dehydrated amorphous SiO2 with strained, exposed Si sites and 1.4 free OH/nm², Cl atom (in CH3AlCl; bonded to Al; accepting an H bond from O) of reacted AlMe2Cl (split into CH3AlCl (on O) and CH3 (on Si)), adsorption density 0.69 nm⁻² by HSE06 ΔSCF on r2SCAN+rVV10 geometries (remark: not checked against measurements; one small patch, and a learned potential made the glass; the surface is metastable, as it has a lower form; other products may be lower) -> core-level Cl 2p3/2 binding-energy shift (relative to Cl bonded to Al in gaseous AlMe2Cl) 0.26 eV